[r²SCAN+U] Li4Fe(P3O9)2·4H2O in P-1, no. 2 (remark: the magnetic order is undecided): site magnetic moment (max.) = 3.49 Bohr magnetons, μ_0M_s = 0.11 T, energetic preference for ferromagnetism over the lowest-lying alternative ordering = 0.0 meV per magnetic atom
[r2SCAN meta-GGA] La2Co2Br in P-6m2 (remark: the magnetic order is undecided): site magnetic moment (max.) = 1.71 Bohr magnetons, μ_0M_s = 0.24 T, abs(P(EF)) = 43 %, energetic preference for ferromagnetism over the lowest-lying alternative ordering = 2 meV per magnetic atom